DFT results

1. alpha-quartz silicon dioxide [P3_221], Sb_Si defect, total magnetization (μB): 1 for q = 0, 0 for q = -1, metastable minimum for q = 0: DD-r2SCAN (remark: such barriers missed their lab check, and real ones can be far lower) classical barrier for electron capture at charge state 0 (configuration-coordinate diagram) 1.83 eV, Marcus electron-capture barrier, q = 0 1.50 eV